Calculated properties

We ran LC-ωPBE-D3(BJ)/SMD//B3LYP-D4 on the wet-etch step in which aqueous HF2⁻ cleaves the SiC or SiCO model cluster SiF3-CH2CH2SiH3 at the Si-C bond (microsolvated by 3 extra waters, 1 mol/L etchant, associative route) (remark: this method missed its lab check; B3LYP-D4 and ωB97M-V disagree, so the saddle may be misplaced) and found that its ΔG‡(25 °C, largest rise from reactants or any earlier minimum) is 116.1 kJ mol⁻¹ and its log10 of the per-bond transition state theory rate in s⁻¹ at 25 °C in 1 M etchant is -7.5.
We ran ωB97M-V/SMD//B3LYP-D4 on HF/HCl-mediated aqueous cleavage of the B-O bond, borosilicate glass cluster model BF2-OSi(OH)3 (3 more waters included explicitly, 1 mol dm⁻³ etchant with its components already associated, proceeds associatively) (remark: this method missed its lab check; rough, as its top isn't a saddle) and found that its ΔG‡(25 °C, largest rise from reactants or any earlier minimum) is 67.3 kJ mol⁻¹ and its log10 k (Eyring, per bond, k in s⁻¹, 25 °C, 1 M preassociated etchant) is 1.0.
When the breaking of the Si-O bond in a cluster model of SiO2, Si(OH)2F-OSi(OH)3, on reaction with HF2⁻ in the aqueous phase (microsolvated by 4 extra waters, 1 mol/L etchant, associative route) is calculated with ωB97M-V/SMD//B3LYP-D4 (remark: this method missed its lab check; the vibrations don't confirm a saddle), the ΔG‡(25 °C, largest rise from reactants or any earlier minimum) is 32.4 kJ mol⁻¹, the log10 of the per-bond transition state theory rate in s⁻¹ at 25 °C in 1 M etchant is 7.1 and the Eyring log(k_2/M⁻¹ s⁻¹) per bond at 25 °C and infinite dilution is 7.6.
We ran LC-ωPBE-D3(BJ)/SMD//B3LYP-D4 on the aqueous cleavage of the Ge-Si bond of Ge(SiH3)(OH)2-SiH3 (a cluster model of SiGe) by water (4 further explicit waters, in pure water, an alternative to the lowest path found, direct path with no adduct) (remark: this method missed its lab check; ωB97M-V's barriers for Ge and SiGe are far above those from measured etch rates) and found that its ΔG‡(25 °C, largest rise from reactants or any earlier minimum) is 163.7 kJ mol⁻¹.
We ran r2SCAN-D4/SMD//B3LYP-D4 on the aqueous cleavage of the Ga-N bond of [Ga(OH)3-NH2]⁻ (a cluster model of GaN in an alkali) by H3PO4 (3 further explicit waters, etchant at 1 mol/L, a path on which the metal first binds the new group) (remark: this method missed its lab check; the metal has fewer neighbors than in many solids, so may react far more easily than its film; the metal may hold too few waters; ωB97M-V's barriers on metals are below measured ones) and found that its ΔG‡(25 °C, largest rise from reactants or any earlier minimum) is 28.8 kJ mol⁻¹ and its log10 of the per-bond transition state theory rate in s⁻¹ at 25 °C in 1 M etchant is 7.7.
When the breaking of the Si-O bond in a cluster model of SiO2, Si(OH)2F-OSi(OH)3, on reaction with HF in the aqueous phase (with 1 additional explicit H₂O, etchant 1 mol/L, alternative associative mechanism, not the lowest-barrier path found) is calculated with r2SCAN-D4/SMD//B3LYP-D4 (remark: this method missed its lab check), the ΔG‡(25 °C, largest rise from reactants or any earlier minimum) is 48.0 kJ mol⁻¹.
When Si–Si bond oxidation in Si(SiH3)2F-SiH3 (Si cluster model) by aqueous ClO⁻ (3 additional explicit waters, etchant concentration 1 mol L⁻¹, via a stepwise oxidation mechanism, not the lowest route located) is calculated with DLPNO-CCSD(T)/CBS//B3LYP-D4 plus ωB97M-V/SMD solvation (remark: this method missed its lab check; rough, as a constrained structure stands in for a saddle; only the oxidant's O transfer was searched, and its Cl transfer may be much faster), the ΔG‡(25 °C, largest rise from reactants or any earlier minimum) is 48.5 kJ mol⁻¹.
We ran LC-ωPBE-D3(BJ)/SMD//B3LYP-D4 on Si–N bond cleavage in the silicon nitride cluster model Si(NH2)2(OH)-NH2 by HF with H3PO4 in aqueous solution (3 more waters included explicitly, 1 mol dm⁻³ etchant with its components already associated, proceeds associatively) (remark: this method missed its lab check; ωB97M-V's Si-N barriers are far below those from measured etch rates) and found that its Gibbs free energy barrier at 25 °C (largest rise from the reactants or any preceding minimum, including off-path minima) is 42.2 kJ mol⁻¹ and its log10 k (Eyring, per bond, k in s⁻¹, 25 °C, 1 M preassociated etchant) is 5.4.